| crystal | case | theory | remark | result |
|---|---|---|---|---|
| tetragonal KNbO3(001) thin film (space group P4mm) with rhodium (001) top and bottom electrodes shorted together | 16 cation planes, NbO2/KO terminated (bottom/top), fcc Rh electrodes strained to the film, abrupt monodomain model, P pointing toward the top interface | RPBE on r2SCAN+rVV10 geometries | the same calculation in HSE06 missed its lab check; sensitive to the k-mesh; a band edge is near the Fermi level in r2SCAN+rVV10, so carriers may spill into the film | electron barrier height for polarization directed away from the interface 0.09 eV; n-type SBH (polarization into the interface) -0.06 eV; Φ_p (P pointing away from the interface) 1.55 eV; p-type Schottky barrier with polarisation pointing towards the interface 1.70 eV |
| hexagonal gallium mononitride | Cd_Ga-Mg_Ga pair, N↑ − N↓ equivalent to 1 μB at q = -1 and 0 μB at q = -2 | DD-r2SCAN | the pair isn't bound at some charges; such values missed their lab check | Franck–Condon shift d_FC in charge state -1, from the geometry of charge state -2 0.47 eV; Huang–Rhys S of the final charge state -1 after a vertical transition at the geometry of charge state -2 12; effective mode energy in charge state -1, one-dimensional -1/-2 configuration coordinate 32 meV; Franck–Condon shift d_FC in charge state -2, from the geometry of charge state -1 0.56 eV; Huang–Rhys S of the final charge state -2 after a vertical transition at the geometry of charge state -1 13; effective mode energy in charge state -2, one-dimensional -1/-2 configuration coordinate 37 meV |